Simulation summary

Q: What does hybrid DFT (HSE06) give for O2-for-S substitution in a suspended 2H-MoS2 monolayer (remark: not checked against measurements)?
A: The formation energy of the neutral defect, referenced to O2 gas and α-S is -1.34 eV.

Q: What does r2SCAN+rVV10 give for NH2-for-Se substitution in a suspended 2H-WSe2 monolayer (remark: not checked against measurements)?
A: The formation energy when neutral (from N2 gas, H2 gas and solid Se) is 1.11 eV.

Task: estimate the hybrid DFT (HSE06) result for interstitial O inside the layer in free-standing monolayer 2H-MoSe2 (remark: not checked against measurements).
Answer: E_form (neutral, from O2 gas) 0.64 eV

Task: estimate the hybrid DFT (HSE06) result for Cu on Ga's site in free-standing monolayer GaS (remark: not checked against measurements).
Answer: formation energy when neutral (from fcc Cu and solid Ga) 1.84 eV

Q: What does hybrid DFT (HSE06) give for Y_W in free-standing monolayer 2H-WS2 (remark: a lower bound, as the guest's own compounds aren't counted; not checked against measurements)?
A: The formation enthalpy of the neutral defect, ΔH_f(q = 0), W-rich, Y chemical potential set by hcp Y is 1.12 eV and the formation enthalpy of the neutral defect, ΔH_f(q = 0), S-rich, Y chemical potential set by hcp Y is -1.62 eV.

Q: What does r2SCAN+rVV10 give for Ni adatom on a freestanding InSe monolayer (remark: the same atoms are lower as another defect; not checked against measurements)?
A: The E_form (neutral, fcc Ni reference) is 2.69 eV.

Task: estimate the r2SCAN+rVV10 result for Sn on O's site in free-standing monolayer SnO (remark: the same atoms are lower as another defect; depends on the cell's size; not checked against measurements).
Answer: formation energy when neutral (from α-Sn and O2 gas) 5.90 eV, formation energy in charge state 0 with the chemical potentials at the Sn-rich limit 3.27 eV and formation energy in charge state 0 with the chemical potentials at the O-rich limit 8.53 eV

Q: What does hybrid DFT (HSE06) give for a vacancy of Se beside a vacancy of Se in the same plane in free-standing monolayer 1T-PtSe2 (remark: depends on the cell's size; a hybrid suits the metal reservoir poorly; not checked against measurements)?
A: The neutral defect formation energy relative to bulk Se is 4.24 eV, the formation energy in charge state 0 with the chemical potentials at the Pt-rich limit is 2.69 eV and the formation energy in charge state 0 with the chemical potentials at the Se-rich limit is 4.24 eV.